Within HSE, a lead dopant on a hafnium site in Hf6CN in P-31c, No. 163 (1 out of 24) is found to have a substitution energy of 2.0 eV. The neutral aluminum vacancy (next to 12 Al, 1 Fe and 1 La) in Al11FeLa in P-1, No. 2 (26-atom simulation cell) was studied in HSE, where its density of states within about 0.4 eV of the Fermi level equals 0.357 states/eV per atom.